First-principles data

a-InGaZnO4 at a low density of 5.24 g/cm³, Ga atom (bonded to 4 O; 3.40 Å from the defect) at interstitial H (charge +1; as a hydroxyl; nearest metals In at 2.4 Å, In at 2.6 Å, Ga at 2.9 Å, Ga at 3.0 Å and Zn at 3.2 Å) | HSE06 on r2SCAN geometries (remark: such values missed their lab check; a learned potential made the glass) | NQCC C_Q for Ga-71: 24.9 MHz